Relaxed structures from a DFT study of these cases:
- an O vacancy with added F near the interface of Al2O3 on GaN(0001)
- an O vacancy near the interface of Al2O3 on GaN(0001)

They can include metastable forms and reference structures, such as a clean host or a free molecule. Learned potentials proposed many of the starting structures, and made any amorphous part.

A periodic cell (Al52FGa75H4N75O78, charge +1), relaxed in r2SCAN:
285
Lattice="11.4785 0 0 -0.4415 11.47 0 -0.3313 -0.3754 23.6772" pbc="T T T"
N 7.888 5.498 0.048
N 0.795 10.079 0.028
N 8.758 2.459 0.137
N 2.543 3.991 0.061
N 10.972 4.778 0.15
N 6.549 0.179 0.237
N 0.346 1.683 0.198
N 4.759 6.268 0.166
N 1.698 7.058 0.245
N 6.971 8.553 0.154
N 3.916 9.378 0.176
N 10.061 7.826 0.289
N 9.165 10.883 0.28
Ga 5.178 1.486 0.694
Ga 2.159 2.195 0.722
Ga 7.379 3.744 0.699
Ga 2.547 10.622 0.749
Ga 10.49 3.001 0.798
Ga 4.32 4.476 0.759
Ga 1.247 5.24 0.807
Ga 9.594 6.004 0.826
Ga 6.57 6.75 0.779
Ga 3.494 7.581 0.816
Ga 0.354 8.35 0.838
Ga 5.68 9.832 0.831
Ga 10.972 11.331 0.802
Ga 8.313 0.727 0.863
Ga 8.696 9.078 0.888
N 5.191 1.446 2.669
N 2.116 2.204 2.679
N 10.509 2.971 2.738
N 7.401 3.731 2.684
N 4.311 4.491 2.712
N 1.239 5.262 2.743
N 6.537 6.786 2.733
N 3.444 7.566 2.749
N 2.544 10.623 2.705
N 10.958 11.372 2.741
N 8.294 0.691 2.784
N 9.62 6.014 2.765
N 0.361 8.328 2.768
N 8.729 9.088 2.807
N 5.653 9.856 2.763
Ga 3.437 0.936 3.348
Ga 5.644 3.219 3.344
Ga 6.513 0.185 3.375
Ga 0.357 1.693 3.37
Ga 8.73 2.483 3.383
Ga 2.555 3.977 3.372
Ga 10.952 4.75 3.398
Ga 7.845 5.501 3.374
Ga 4.768 6.276 3.362
Ga 1.682 7.044 3.396
Ga 10.065 7.804 3.398
Ga 6.96 8.568 3.41
Ga 3.875 9.358 3.375
Ga 0.8 10.11 3.405
Ga 9.183 10.881 3.405
N 6.514 0.181 5.32
N 3.423 0.935 5.303
N 0.345 1.691 5.321
N 8.735 2.469 5.335
N 5.641 3.225 5.298
N 2.539 3.982 5.324
N 10.943 4.748 5.346
N 7.846 5.515 5.322
N 4.757 6.289 5.313
N 1.665 7.039 5.34
N 10.062 7.805 5.343
N 3.867 9.354 5.323
N 0.784 10.102 5.344
N 9.18 10.878 5.349
N 6.963 8.585 5.35
Ga 4.313 4.5 5.933
Ga 11.388 -0.088 5.989
Ga 8.283 0.679 5.968
Ga 5.184 1.448 5.953
Ga 2.102 2.199 5.976
Ga 10.505 2.962 5.983
Ga 7.402 3.737 5.964
Ga 1.223 5.26 5.993
Ga 9.61 6.022 5.973
Ga 6.526 6.794 5.959
Ga 3.43 7.565 5.956
Ga 0.344 8.316 5.987
Ga 8.743 9.086 5.978
Ga 5.632 9.869 5.964
Ga 2.545 10.627 5.973
N -0.084 -0.101 7.939
N 8.278 0.667 7.919
N 5.167 1.453 7.897
N 2.087 2.199 7.935
N 10.504 2.951 7.942
N 7.4 3.739 7.914
N 4.305 4.511 7.875
N 9.599 6.019 7.921
N 6.53 6.812 7.903
N 3.418 7.571 7.905
N 0.34 8.306 7.937
N 8.756 9.082 7.925
N 5.625 9.883 7.911
N 2.531 10.626 7.918
N 1.207 5.261 7.961
Ga 8.723 2.449 8.544
Ga 5.619 3.234 8.515
Ga 2.561 3.981 8.539
Ga 4.758 6.298 8.497
Ga 6.968 8.616 8.519
Ga 3.858 9.36 8.54
Ga 6.495 0.205 8.566
Ga 3.416 0.93 8.574
Ga 0.333 1.665 8.613
Ga 10.896 4.747 8.581
Ga 7.836 5.529 8.561
Ga 1.668 7.055 8.581
Ga 10.061 7.785 8.589
Ga 0.785 10.078 8.593
Ga 9.182 10.873 8.563
N 5.603 3.257 10.448
N 4.764 6.318 10.423
N 6.455 0.258 10.522
N 3.384 0.927 10.529
N 8.713 2.451 10.484
N 2.582 3.982 10.497
N 7.805 5.536 10.527
N 10.065 7.752 10.547
N 6.972 8.667 10.453
N 3.845 9.373 10.483
N 0.797 10.015 10.548
N 9.197 10.877 10.503
N 0.317 1.629 10.606
N 10.863 4.742 10.557
N 1.684 7.031 10.569
Ga 7.368 3.723 11.043
Ga 1.208 5.218 11.009
Ga 10.452 2.925 11.13
Ga 4.348 4.561 11.085
Ga 6.496 6.869 11.063
Ga 3.474 7.588 11.093
Ga 8.761 9.106 11.082
Ga 5.617 9.925 11.07
Ga 8.264 0.66 11.166
Ga 5.108 1.534 11.192
Ga 2.094 2.213 11.154
Ga 2.524 10.612 11.178
Ga -0.53 11.256 11.249
Ga 9.527 6.019 11.28
Ga 0.333 8.248 11.261
H 8.317 0.552 12.69
O 1.093 5.029 12.847
O 6.559 7.367 12.836
O 7.264 3.396 12.873
O 4.71 4.786 12.949
O 3.858 7.518 12.903
O 9.049 8.946 12.912
O 5.315 9.988 12.895
O 4.684 2.003 12.976
O 1.815 2.448 12.985
O -0.257 10.623 13.018
O 10.357 3.024 13.066
O 2.536 10.847 13.068
O 9.033 6.136 13.158
O 0.238 7.867 13.189
Al 8.116 7.663 13.647
Al 5.578 3.345 13.764
Al 0.503 3.557 13.759
Al 5.291 8.371 13.806
Al 8.685 2.943 13.864
Al 4.01 6.093 13.939
Al 0.822 6.374 13.948
Al 4.121 10.854 13.94
Al 10.542 9.186 14.051
Al 1.076 11.187 14.199
Al 2.899 2.393 14.405
O 8.527 1.338 14.653
O 2.412 6.208 14.796
O 0.264 0.879 14.871
O -0.285 5.242 14.86
Al 9.358 5.752 14.941
O 6.96 8.624 14.852
O 5.446 0.464 15.016
O 4.194 9.384 14.978
O 4.123 3.554 15.059
O 5.084 6.865 15.08
O 9.703 7.656 15.116
Al 10.027 0.538 15.19
O 2.966 0.779 15.203
O 6.631 2.992 15.235
O 8.978 4.02 15.186
O 9.401 10.271 15.164
O 1.374 3.121 15.307
O 0.682 9.809 15.306
Al 6.944 1.178 15.567
O 7.536 5.937 15.666
Al 7.953 9.654 15.948
Al 6.53 7.322 16.13
Al 7.473 4.213 16.293
Al 0.564 1.853 16.416
Al 4.394 0.84 16.509
Al 2.392 6.34 16.542
O 7.207 11.107 16.544
O 10.24 1.454 16.674
Al -0.165 4.991 16.658
Al 4.147 9.161 16.666
Al 4.351 3.869 16.784
F 2.813 8.013 16.907
O 9.746 5.855 16.955
O 0.782 6.358 17.05
Al 9.679 7.677 17.015
Al 0.528 10.146 17.018
O 7.989 8.267 17.065
O 6.077 1.442 17.2
O 3.723 2.321 17.431
O 5.937 4.479 17.392
O 5.379 8.075 17.369
O 3.917 10.727 17.442
O 1.181 0.478 17.498
O 0.048 3.425 17.489
O 3.261 5.142 17.471
O 10.615 9.136 17.491
O 8.555 3.81 17.768
Al 9.625 2.43 17.971
Al 7.133 0.41 18.068
O 1.566 9.788 18.508
O 8.519 1.201 18.738
Al 9.08 5.368 18.659
O 9.734 7.262 18.991
Al 5.093 7.68 19.081
Al 3.541 2.371 19.216
Al 5.964 4.676 19.199
Al 10.175 9.234 19.245
O 5.843 10.852 19.238
Al 1.509 -0.102 19.261
Al 4.019 10.643 19.325
O 10.687 2.1 19.432
Al 0.317 3.481 19.395
O 2.166 3.567 19.374
O 10.737 4.957 19.364
Al 2.953 5.289 19.384
O 4.684 6.005 19.426
O 3.74 8.792 19.393
O 8.618 10.158 19.399
O 3.249 0.614 19.493
O 1.71 6.598 19.505
O -0.645 10.94 19.498
Al 1.929 8.404 19.646
Al 9.848 0.474 19.698
O 4.969 3.284 19.739
O 7.587 5.238 19.703
Al -0.167 6.642 19.799
Al 7.038 9.761 19.905
O 6.503 8.138 19.953
O 0.121 8.456 20.107
O 1.595 -0.285 21.184
O 0.537 3.642 21.299
O 3.098 5.084 21.285
O 3.936 10.644 21.271
O 9.333 0.642 21.429
O 6.765 2.053 21.385
O 3.438 2.26 21.455
O 10.762 6.279 21.532
O 2.051 8.645 21.465
Al 5.329 2.964 21.643
O 8.987 3.847 21.581
O 5.855 4.795 21.564
Al 3.148 0.445 21.746
Al 7.641 5.148 21.674
O 8.023 6.936 21.727
O 4.83 7.649 21.734
O 9.992 9.24 21.699
O 7.192 9.802 21.67
Al 0.477 9.572 21.764
Al 8.375 2.13 21.936
Al 2.244 3.624 21.857
Al 6.635 8.085 21.9
Al 10.617 4.508 21.967
Al 4.501 5.899 21.987
Al 3.667 9.013 22.001
Al 9.637 7.507 22.145
Al 8.752 10.479 22.142
H 6.267 -0.219 22.894
H -0.013 1.287 22.854
H 1.363 6.714 22.902
N 3.104 0.522 23.669
N 5.273 2.872 23.656

A periodic cell (Al52FGa75H4N75O78, charge +1), relaxed in r2SCAN:
285
Lattice="11.4785 0 0 -0.4415 11.47 0 -0.3313 -0.3754 23.6772" pbc="T T T"
N 7.857 5.495 0.038
N 0.791 10.085 0.038
N 8.738 2.455 0.113
N 2.527 4.005 0.058
N 10.951 4.783 0.128
N 6.533 0.17 0.231
N 0.332 1.687 0.19
N 4.745 6.264 0.18
N 6.953 8.554 0.157
N 3.896 9.359 0.195
N 1.679 7.06 0.257
N 10.034 7.835 0.309
N 9.152 10.893 0.285
Ga 5.151 1.48 0.665
Ga 2.153 2.198 0.694
Ga 7.351 3.736 0.676
Ga 2.538 10.625 0.75
Ga 10.472 3.007 0.776
Ga 4.307 4.463 0.75
Ga 1.225 5.237 0.799
Ga 9.572 6.001 0.811
Ga 6.554 6.748 0.782
Ga 3.473 7.568 0.831
Ga 0.337 8.354 0.842
Ga 5.66 9.828 0.833
Ga 10.964 11.337 0.802
Ga 8.293 0.731 0.855
Ga 8.675 9.089 0.894
N 5.179 1.442 2.656
N 2.107 2.203 2.666
N 10.497 2.972 2.724
N 7.39 3.729 2.672
N 4.302 4.488 2.711
N 1.225 5.261 2.743
N 6.526 6.786 2.737
N 2.535 10.621 2.71
N 10.95 11.373 2.741
N 8.283 0.692 2.78
N 9.607 6.013 2.759
N 3.432 7.56 2.764
N 0.349 8.328 2.774
N 8.716 9.091 2.813
N 5.642 9.853 2.767
Ga 3.426 0.937 3.337
Ga 5.635 3.214 3.33
Ga 6.501 0.185 3.366
Ga 0.35 1.697 3.357
Ga 8.721 2.486 3.369
Ga 2.545 3.975 3.361
Ga 10.939 4.749 3.389
Ga 7.835 5.496 3.366
Ga 4.758 6.27 3.362
Ga 1.667 7.041 3.398
Ga 10.052 7.802 3.394
Ga 6.95 8.567 3.411
Ga 3.863 9.355 3.376
Ga 0.79 10.11 3.405
Ga 9.175 10.884 3.399
N 6.513 0.179 5.317
N 3.417 0.933 5.298
N 0.342 1.689 5.315
N 8.734 2.471 5.325
N 5.639 3.224 5.292
N 2.536 3.981 5.323
N 10.937 4.748 5.344
N 7.841 5.513 5.319
N 4.754 6.286 5.317
N 1.658 7.039 5.347
N 10.056 7.805 5.346
N 3.861 9.352 5.327
N 0.777 10.101 5.349
N 9.181 10.876 5.345
N 6.961 8.582 5.354
Ga 5.179 1.447 5.937
Ga 4.312 4.496 5.929
Ga 11.385 -0.087 5.99
Ga 8.288 0.68 5.951
Ga 2.097 2.197 5.968
Ga 10.503 2.959 5.973
Ga 7.4 3.734 5.956
Ga 1.219 5.258 5.988
Ga 9.602 6.021 5.967
Ga 6.524 6.79 5.958
Ga 3.427 7.562 5.953
Ga 0.338 8.316 5.991
Ga 8.739 9.089 5.977
Ga 5.629 9.865 5.956
Ga 2.538 10.626 5.968
N -0.083 -0.1 7.948
N 8.3 0.669 7.902
N 5.168 1.451 7.883
N 2.089 2.195 7.933
N 10.513 2.947 7.936
N 7.407 3.736 7.913
N 4.312 4.509 7.879
N 9.594 6.019 7.92
N 6.532 6.808 7.909
N 3.422 7.568 7.908
N 8.754 9.087 7.932
N 5.628 9.876 7.907
N 2.524 10.623 7.919
N 1.211 5.259 7.965
N 0.339 8.307 7.95
Ga 6.518 0.208 8.512
Ga 8.735 2.448 8.538
Ga 5.629 3.226 8.506
Ga 2.565 3.974 8.53
Ga 4.761 6.297 8.498
Ga 6.971 8.609 8.521
Ga 3.855 9.361 8.528
Ga 3.419 0.925 8.565
Ga 0.34 1.664 8.62
Ga 10.892 4.744 8.566
Ga 7.834 5.524 8.569
Ga 1.674 7.055 8.577
Ga 10.053 7.785 8.587
Ga 0.78 10.082 8.607
Ga 9.188 10.875 8.579
N 6.509 0.268 10.446
N 5.622 3.239 10.447
N 4.772 6.318 10.437
N 3.403 0.919 10.523
N 8.739 2.452 10.479
N 2.596 3.972 10.496
N 10.86 4.741 10.536
N 7.8 5.532 10.544
N 10.051 7.752 10.546
N 6.969 8.661 10.469
N 3.847 9.381 10.476
N 9.209 10.879 10.532
N 0.337 1.63 10.626
N 1.702 7.031 10.581
N 0.788 10.02 10.575
Ga 1.21 5.207 10.972
Ga 5.626 9.966 10.996
Ga 5.16 1.486 11.126
Ga 10.471 2.93 11.136
Ga 7.39 3.709 11.056
Ga 4.369 4.546 11.057
Ga 6.502 6.87 11.094
Ga 3.495 7.603 11.092
Ga 8.757 9.107 11.106
Ga 8.281 0.671 11.177
Ga 2.119 2.201 11.167
Ga 0.323 8.24 11.235
Ga 2.522 10.612 11.197
Ga 9.533 6.015 11.278
Ga -0.522 11.266 11.301
H 8.294 0.611 12.711
O 1.012 5.003 12.793
O 5.342 10.216 12.811
O 7.314 3.319 12.875
O 4.803 4.723 12.922
O 6.541 7.383 12.896
O 4.004 7.592 12.913
O 9.005 8.95 12.948
O 4.877 1.713 12.979
O 1.883 2.448 13.011
O 10.406 2.992 13.092
O 0.18 7.852 13.133
O -0.285 10.691 13.113
O 2.52 10.847 13.07
O 9.049 6.115 13.154
Al 0.541 3.552 13.746
Al 8.127 7.622 13.706
Al 5.332 8.659 13.677
Al 5.624 3.21 13.752
Al 4.132 6.094 13.849
Al 8.737 2.911 13.904
Al 0.845 6.387 13.864
Al 4.144 11.222 13.874
Al 10.519 9.191 14.06
Al 1.125 11.05 14.31
Al 2.836 2.361 14.518
O 2.467 6.18 14.56
O 8.697 1.338 14.778
O -0.208 5.336 14.892
Al 9.433 5.745 14.935
O 6.844 8.608 14.892
O 4.291 9.541 14.899
O 4.166 3.47 14.989
O 5.623 0.493 15.099
O 9.563 7.648 15.112
O 0.495 0.729 15.236
O 3.168 0.713 15.158
O 6.701 2.984 15.233
O 8.983 4.063 15.173
O 0.706 9.512 15.219
O 9.419 10.266 15.235
O 1.384 3.127 15.304
Al 10.206 0.524 15.386
O 4.775 6.598 15.441
Al 7.098 1.203 15.648
O 7.514 5.981 15.685
Al 7.926 9.645 15.942
Al 2.87 6.521 16.238
Al 6.416 7.291 16.173
Al 7.472 4.251 16.283
Al 4.569 0.92 16.53
Al 0.676 2.069 16.648
Al 4.308 9.384 16.595
O 7.248 11.089 16.609
Al 4.368 3.96 16.705
Al 0.086 5.319 16.672
O 1.049 6.875 16.698
F 2.886 8.299 16.676
O 10.372 1.63 16.773
Al 0.834 8.806 16.826
O 9.887 5.891 16.977
Al 9.494 7.617 17.05
O 7.882 8.286 17.1
O 6.217 1.511 17.263
O 3.831 2.385 17.313
O 5.935 4.519 17.375
O 3.192 5.195 17.355
O 5.335 8.159 17.379
O 10.651 8.878 17.425
O 0.252 3.766 17.5
O 4.034 10.839 17.497
O 8.543 3.884 17.756
Al 9.522 2.48 18.025
Al 7.157 0.382 18.126
O 1.535 1.387 18.085
O 1.528 9.69 18.325
Al 9.078 5.375 18.728
O 8.536 1.189 18.754
Al 3.332 2.317 19.014
O 9.638 7.216 19.044
Al 1.567 -0.088 19.087
Al 5.057 7.707 19.09
Al 10.256 9.32 19.114
Al 5.895 4.64 19.207
O -0.608 11.025 19.227
O 5.924 10.807 19.294
O 10.607 2.24 19.428
Al 0.348 3.525 19.364
O 2.18 3.675 19.394
Al 2.915 5.335 19.351
O 4.633 6.023 19.355
O 1.621 6.63 19.413
O 3.714 8.825 19.415
O 8.691 10.145 19.378
Al 4.121 10.657 19.416
O 10.701 4.979 19.48
O 3.385 0.562 19.576
Al 9.92 0.531 19.678
O 4.841 3.256 19.683
O 7.537 5.205 19.712
Al 1.912 8.429 19.654
Al -0.24 6.682 19.871
O 6.494 8.104 19.946
Al 7.131 9.687 19.888
O 0.091 8.508 20.074
O 1.143 11.131 21.081
O 6.744 2.074 21.339
O 0.535 3.64 21.3
O 3.044 5.163 21.289
O 3.969 10.607 21.337
O 9.365 0.649 21.404
O 3.396 2.267 21.514
O 5.797 4.782 21.521
O 2.024 8.61 21.471
Al 5.252 2.931 21.56
O 8.962 3.857 21.58
O 10.772 6.33 21.593
Al 3.135 0.44 21.672
Al 7.598 5.134 21.661
O 8.01 6.925 21.734
O 4.819 7.638 21.73
O 10.025 9.265 21.747
O 7.25 9.762 21.651
Al 2.239 3.65 21.837
Al 0.469 9.578 21.777
Al 8.355 2.136 21.909
Al 10.606 4.518 21.927
Al 6.624 8.074 21.906
Al 4.471 5.895 22.006
Al 3.644 8.987 22.026
Al 8.773 10.493 22.145
Al 9.609 7.536 22.168
H -0.03 1.294 22.846
H 6.242 -0.239 22.888
H 1.349 6.715 22.914
N 3.079 0.506 23.64
N 5.255 2.862 23.636

A periodic cell (Al52FGa75H4N75O78, charge +1), relaxed in r2SCAN:
285
Lattice="11.4785 0 0 -0.4415 11.47 0 -0.3313 -0.3754 23.6772" pbc="T T T"
N 7.857 5.494 0.04
N 0.79 10.081 0.033
N 8.737 2.455 0.113
N 2.524 3.999 0.067
N 10.951 4.78 0.135
N 6.534 0.169 0.234
N 0.331 1.685 0.191
N 4.747 6.262 0.183
N 6.954 8.553 0.159
N 3.9 9.358 0.202
N 1.68 7.057 0.257
N 10.036 7.834 0.299
N 9.155 10.891 0.276
Ga 5.152 1.478 0.671
Ga 2.153 2.191 0.701
Ga 7.349 3.734 0.68
Ga 10.47 3.003 0.781
Ga 4.307 4.46 0.754
Ga 1.226 5.236 0.806
Ga 9.571 6.002 0.812
Ga 6.555 6.748 0.786
Ga 3.475 7.567 0.835
Ga 0.337 8.351 0.839
Ga 5.664 9.828 0.84
Ga 2.538 10.623 0.753
Ga 10.963 11.335 0.802
Ga 8.295 0.729 0.854
Ga 8.678 9.089 0.891
N 5.177 1.44 2.66
N 2.106 2.199 2.67
N 10.495 2.969 2.727
N 7.388 3.726 2.675
N 4.301 4.486 2.713
N 1.223 5.259 2.745
N 6.526 6.785 2.739
N 2.533 10.619 2.711
N 10.947 11.371 2.741
N 8.281 0.69 2.778
N 9.605 6.013 2.758
N 3.431 7.559 2.765
N 0.347 8.326 2.771
N 8.715 9.091 2.811
N 5.642 9.853 2.77
Ga 3.425 0.934 3.344
Ga 5.633 3.211 3.335
Ga 6.501 0.184 3.371
Ga 0.348 1.694 3.361
Ga 8.718 2.482 3.375
Ga 2.543 3.972 3.364
Ga 10.936 4.747 3.39
Ga 7.833 5.494 3.369
Ga 4.757 6.268 3.364
Ga 1.665 7.04 3.399
Ga 10.05 7.802 3.395
Ga 6.95 8.567 3.414
Ga 3.862 9.354 3.379
Ga 0.788 10.108 3.405
Ga 9.172 10.883 3.403
N 6.509 0.178 5.319
N 3.416 0.931 5.303
N 0.338 1.688 5.318
N 8.729 2.466 5.331
N 5.636 3.219 5.295
N 2.533 3.978 5.323
N 10.933 4.745 5.342
N 7.838 5.511 5.319
N 4.751 6.284 5.317
N 1.654 7.037 5.345
N 10.051 7.804 5.345
N 3.859 9.352 5.328
N 0.774 10.099 5.347
N 9.173 10.877 5.349
N 6.957 8.584 5.355
Ga 5.178 1.443 5.948
Ga 4.309 4.493 5.928
Ga 11.38 -0.09 5.989
Ga 8.278 0.677 5.967
Ga 2.095 2.195 5.972
Ga 10.498 2.959 5.976
Ga 7.396 3.733 5.96
Ga 1.215 5.255 5.986
Ga 9.6 6.019 5.968
Ga 6.522 6.791 5.956
Ga 3.423 7.561 5.952
Ga 0.334 8.315 5.989
Ga 8.735 9.088 5.98
Ga 5.626 9.868 5.964
Ga 2.535 10.623 5.971
N -0.09 -0.104 7.944
N 8.28 0.666 7.923
N 5.166 1.447 7.896
N 2.086 2.192 7.936
N 10.504 2.948 7.938
N 7.401 3.735 7.915
N 4.308 4.505 7.875
N 9.594 6.016 7.92
N 6.531 6.812 7.903
N 3.415 7.568 7.903
N 0.335 8.305 7.945
N 8.75 9.088 7.931
N 5.622 9.882 7.914
N 2.52 10.621 7.92
N 1.204 5.255 7.959
Ga 8.727 2.446 8.545
Ga 5.623 3.225 8.512
Ga 2.561 3.976 8.526
Ga 4.758 6.297 8.487
Ga 6.963 8.615 8.523
Ga 3.853 9.359 8.534
Ga 6.5 0.204 8.564
Ga 3.418 0.919 8.569
Ga 0.33 1.661 8.61
Ga 10.891 4.744 8.573
Ga 7.831 5.525 8.562
Ga 1.666 7.05 8.572
Ga 10.05 7.784 8.582
Ga 0.776 10.079 8.605
Ga 9.181 10.877 8.582
N 4.768 6.32 10.414
N 6.468 0.263 10.521
N 3.396 0.908 10.527
N 8.731 2.449 10.488
N 5.618 3.242 10.451
N 2.592 3.973 10.49
N 7.8 5.533 10.533
N 10.05 7.753 10.537
N 6.966 8.669 10.462
N 3.842 9.374 10.475
N 9.202 10.886 10.532
N 0.323 1.625 10.606
N 10.862 4.741 10.553
N 1.687 7.021 10.568
N 0.784 10.017 10.572
Ga 7.386 3.715 11.049
Ga 1.211 5.204 10.992
Ga 2.107 2.195 11.121
Ga 10.467 2.925 11.135
Ga 4.366 4.557 11.053
Ga 6.495 6.87 11.076
Ga 3.48 7.591 11.076
Ga 8.755 9.11 11.088
Ga 5.611 9.936 11.066
Ga 8.267 0.668 11.192
Ga 5.114 1.521 11.184
Ga 0.322 8.235 11.232
Ga 2.522 10.597 11.198
Ga 9.526 6.021 11.271
Ga -0.524 11.264 11.296
H 8.296 0.607 12.727
O 1.081 4.984 12.835
O 7.326 3.352 12.877
O 4.807 4.791 12.897
O 6.558 7.38 12.856
O 3.902 7.543 12.884
O 9.042 8.97 12.925
O 5.3 10.052 12.883
O 4.69 1.983 13.001
O 1.874 2.378 12.958
O 10.433 2.989 13.094
O 9.046 6.148 13.145
O 0.198 7.846 13.135
O -0.26 10.694 13.107
O 2.532 10.799 13.081
Al 0.61 3.475 13.724
Al 8.123 7.672 13.666
Al 5.642 3.337 13.753
Al 5.29 8.448 13.785
Al 8.759 2.93 13.899
Al 4.082 6.088 13.872
Al 0.844 6.378 13.879
Al 10.534 9.199 14.049
Al 4.121 10.971 13.97
Al 3.022 2.334 14.34
Al 1.134 11.07 14.308
O 2.454 6.214 14.684
O 8.701 1.357 14.765
O -0.237 5.393 14.922
Al 9.395 5.776 14.915
O 6.931 8.646 14.853
O 5.609 0.487 15.009
O 4.181 3.599 14.985
O 4.247 9.46 14.981
O 3.176 0.692 15.143
O 5.035 6.856 15.122
O 9.582 7.675 15.121
O 0.502 0.738 15.22
O 6.701 3.002 15.228
O 1.49 3.096 15.25
O 8.999 4.076 15.174
O 0.717 9.525 15.235
O 9.45 10.293 15.215
Al 10.215 0.549 15.371
Al 7.079 1.202 15.594
O 7.554 5.985 15.701
Al 7.961 9.674 15.913
Al 6.489 7.338 16.133
Al 7.482 4.257 16.287
Al 2.563 6.484 16.391
Al 4.557 0.89 16.491
Al 0.733 2.076 16.594
O 7.254 11.106 16.568
Al 4.358 3.958 16.711
Al -0.047 5.305 16.697
Al 4.273 9.298 16.672
O 10.403 1.649 16.753
O 0.88 6.893 16.814
F 2.856 8.204 16.764
Al 0.759 8.89 16.864
O 9.802 5.91 17.021
Al 9.485 7.651 17.05
O 7.882 8.33 17.098
O 6.193 1.486 17.211
O 3.831 2.373 17.282
O 5.926 4.532 17.368
O 3.208 5.219 17.373
O 5.346 8.082 17.38
O 0.263 3.761 17.466
O 10.593 8.948 17.452
O 4.03 10.815 17.484
O 8.537 3.874 17.763
Al 9.53 2.474 18.002
Al 7.157 0.383 18.085
O 1.544 1.398 18.087
O 1.526 9.71 18.33
O 8.536 1.187 18.722
Al 9.063 5.385 18.733
Al 3.308 2.304 18.974
Al 1.555 -0.075 19.105
O 9.646 7.257 19.079
Al 5.072 7.685 19.096
Al 5.894 4.632 19.201
Al 10.224 9.306 19.171
Al 0.348 3.526 19.345
O 5.921 10.824 19.273
O -0.615 11.022 19.26
O 10.601 2.247 19.417
O 2.177 3.677 19.379
O 10.719 4.999 19.431
Al 2.929 5.325 19.403
O 4.638 6.011 19.388
O 1.654 6.634 19.429
O 3.728 8.825 19.382
O 8.674 10.167 19.402
Al 4.122 10.665 19.405
O 3.385 0.565 19.573
Al 9.907 0.536 19.672
O 4.825 3.255 19.671
O 7.53 5.211 19.713
Al 1.93 8.435 19.657
Al -0.224 6.686 19.868
Al 7.112 9.71 19.897
O 6.497 8.117 19.952
O 0.116 8.51 20.078
O 1.593 -0.334 21.087
O 6.743 2.082 21.333
O 0.534 3.646 21.29
O 3.044 5.149 21.308
O 3.978 10.606 21.329
O 9.358 0.659 21.401
O 3.396 2.266 21.526
O 5.797 4.773 21.527
O 2.044 8.619 21.47
Al 5.245 2.929 21.557
O 8.966 3.862 21.576
O 10.774 6.319 21.584
Al 3.144 0.441 21.676
Al 7.595 5.133 21.667
O 8.007 6.924 21.734
O 4.82 7.638 21.729
O 10.019 9.263 21.72
O 7.235 9.774 21.66
Al 0.48 9.579 21.774
Al 8.352 2.141 21.909
Al 2.233 3.637 21.852
Al 10.609 4.513 21.941
Al 6.626 8.078 21.909
Al 4.476 5.892 22.011
Al 3.657 8.992 22.037
Al 8.77 10.497 22.136
Al 9.61 7.53 22.157
H -0.03 1.292 22.848
H 6.244 -0.242 22.891
H 1.352 6.708 22.915
N 3.081 0.502 23.643
N 5.255 2.859 23.639
